{"formula": "Ag₈P", "sg": "No. 139", "xc": "LDA", "density of states within about 0.4 eV of the Fermi level [states/eV per atom]": 0.298}
{"formula": "Hf₃InN₂", "sg": "No. 194", "case": "Fe(In), 1 in 6", "xc": "MS-PBEl", "density of states within about 0.4 eV of the Fermi level [states/eV per atom]": 0.431, "spin polarisation near the Fermi level [%]": 9.54, "net spin moment of the cell [μB]": 2.077, "largest spin moment on one atom [μB]": 2.802}